{"compound": "La2InAlO6", "space_group": "P21/c", "method": "r2SCANh", "net magnetic moment μ [μB per atom]": 0.00}
{"compound": "CsGaSb4Si2Se12", "space_group": "Cc, no. 9", "method": "derived from HSE06, and from the study of doping limits (r2SCAN+rVV10, against HSE06's band edges)", "Fermi energy range ΔE_F between the two doping limits [eV]": 0.55}